Computed values

Within HSE06, ZnSnF₆ (R-3, #148) is found to have a volume of 12.0 Å³/atom.

Li2LaBiTe4 (P2/m) was studied in optB88-vdW, where its electron effective mass equals 0.27 m_e.

In₂SSe₂ (Imm2, #44) was studied in DD-PBE0, where its calculated band gap equals 1.82 eV.

SrCa₂Al (P4/mmm, #123) was studied in PET-OMat-S (machine-learned potential), where its lowest optical phonon at the zone centre (negative if imaginary) equals 63.49 cm⁻¹.

KGaGeSe₂S₂ (C2, #5) was studied in HSE06, where its bulk modulus equals 22 GPa.

PtRhB₂ (I-4m2, #119) (at 1.5 GPa) was studied in r2SCAN (remark: without LO-TO splitting), where its highest zone-center phonon equals 815 cm-1.

GeS₂ (Fdd2, #43) (+1.5% shear strain between [001] and [010]) was studied in PBE0, where its calculated smallest direct gap equals 4.398 eV.

Within DSH, patrónite (VS₄) is found to have a calculated band gap of 1.70 eV. In experiments on it, the band gap is 1.0 eV (approximate).

Cd₆Zn₂SSe₇ (P3m1, #156) (+4.5% biaxial strain in the (0001) plane) was studied in HSE06, where its calculated band gap equals 1.53 eV.

BaCaCdSe₃ (Cmcm, #63) was studied in TASK, where its hole mass (harmonic mean over directions) equals 0.607 m_e.

AlGaN₂ (Cmmm, #65) was studied in vdW-DF3-opt2, where its highest zone-centre vibration of the computed cell equals 757.2 cm⁻¹ and its energy of mixing from GaN and AlN in the P42/mnm structure equals 7.840 meV/atom.

Within HSE06, Cs₂HfI₆ (Fm-3m, #225) is found to have a calculated band gap of 3.18 eV.